Ir3Sc3SiP2 in P-62m, No. 189 by r2SCAN meta-GGA => G 113 GPa, modulus of elasticity 285 GPa
Y2ZrCo2 in P4/mbm by DFT (PBEsol) => G 39 GPa, modulus of elasticity 103 GPa
yttrium boride (YB6) in Pm-3m, No. 221 by r2SCAN meta-GGA => G 86 GPa, modulus of elasticity 223 GPa [lab value: Young's modulus 383 GPa]
Ca3Co5Al2Si5 in Imm2 by r2SCAN meta-GGA => G 61 GPa, modulus of elasticity 154 GPa
Rh2GaFeCu2O7 in R3m, No. 160 by r2SCAN+U+rVV10 => G 51 GPa, modulus of elasticity 141 GPa
W16Ti17B32C17 in P-6m2, No. 187 by r2SCAN meta-GGA => G 268.7 GPa, modulus of elasticity 626 GPa
calcium aluminum fluoride (CaAl2F8) in C2/m, No. 12 by r2SCAN meta-GGA => G 42 GPa, modulus of elasticity 106 GPa
cesium yttrium tin sulfide (CsYSn4S10) in Cm, No. 8 by r2SCAN+rVV10 => G 11 GPa, modulus of elasticity 28 GPa
copper nickel oxide (Cu2NiO2) in C2/c, No. 15 by r2SCAN+U => G 23 GPa, modulus of elasticity 64 GPa
barium indium oxide (Ba3In4O9) in R32, No. 155 by r2SCAN meta-GGA => G 48 GPa, modulus of elasticity 127 GPa
W2Ta2HfB4C3 in P-6m2, No. 187 by DFT (PBEsol) => G 257.6 GPa, modulus of elasticity 614 GPa
YPO4 in Pnma by r2SCAN meta-GGA => G 24 GPa, modulus of elasticity 58 GPa
ordered Ni3Ge0.5Si0.5 in P4/mmm, No. 123 by r2SCAN meta-GGA => G 108 GPa, modulus of elasticity 279 GPa
TaV2O6 in Pc by r2SCAN+U => G 111 GPa, modulus of elasticity 286 GPa
Co3Si4O10F2 in P-1, No. 2 by r2SCAN+U+rVV10 => G 28 GPa, modulus of elasticity 75 GPa
cubic perovskite FeSrO3 by r2SCAN meta-GGA => G 105 GPa, modulus of elasticity 257 GPa